Compound, Case, Functional, Remark, Pair interaction energy at an interatomic distance of 0.9 Å [eV], Pair interaction energy at an interatomic distance of 1 Å [eV], Pair interaction energy at an interatomic distance of 1.1 Å [eV], Pair interaction energy at an interatomic distance of 1.2 Å [eV], Pair interaction energy at an interatomic distance of 1.3 Å [eV], Pair interaction energy at an interatomic distance of 1.4 Å [eV]
pair of neutral C and Kr atoms in vacuum, "pair energy minus the sum of the isolated-atom energies, lowest state found", scalar-relativistic MP2, not checked against measurements, 71.82, 44.72, 27.81, 17.38, 10.96, 6.995